Computed values

## β-Si3N4(0001) with NH2 and NH coverages of 6.0 and 6.0 nm⁻², band of the Mo-N stretch of N bonded to Mo and Si (mixed with the Si-N stretch of N bonded to Mo and Si; twist of NH2 bonded to two Si; one mode per cell) at the reacting site after the step N-H* + MoF6 → N-MoF5* + HF, supercell cross-section 1.5 nm²
PBEsol results
remark: other bonds also changed, which the equation doesn't show; the product may have lower forms
mean length of the bonds involved in the stretch: 1.784 Å

## InGaZnO4 (amorphous, surface OH: 6.9 nm⁻²), band of the Zn-O stretch of O bonded to two Ga and two Zn (mixed with the Zn-C stretch of CH2 bonded to C and Zn; one mode per cell) at the reacting site before the step O-H* + O-ZnEt* → (O)2Zn* + C2H6 (earlier: ZnEt2 binds at O-H and loses Et as C2H6), supercell cross-section 1.2 nm²
rev-vdW-DF2 results
remark: one small patch, and a learned potential made the glass
mean length of the bonds involved in the stretch: 1.939 Å

## hydroxylated α-cristobalite SiO2(101) (single silanols, 4.9 OH/nm²), band of the Si-O stretch of OH bonded to Si (mixed with the motion of the slab's own bonds; bend of OH bonded to Si; the higher in wavenumber of 2 such; 5 modes per cell) at the reacting site after the step O-H* + HfCp2Cl2 → O-Hf(C5H5)2Cl* + HCl, supercell cross-section 1.6 nm²
rev-vdW-DF2 results
remark: the product may have lower forms
mean length of the bonds involved in the stretch: 1.635 Å

## otherwise H-terminated Si(110), band of the Ge-B stretch of BH2 bonded to Ge (one mode per cell) at the reacting site after the step BH3(g) → BH2* + H* (at two bonded surface atoms (bare Ge and bare Ge)), supercell cross-section 1.3 nm²
r2SCAN+rVV10 results
remark: the product may have lower forms
mean length of the bonds involved in the stretch: 2.000 Å
Cartesian force constant of the bonded pair projected onto the bond axis: 12.3 eV/Å²